DFT results

compound; theory; E_form [eV per atom]
marcasite-type RuN₂; MACE-MPA-0 (machine-learned potential); 0.33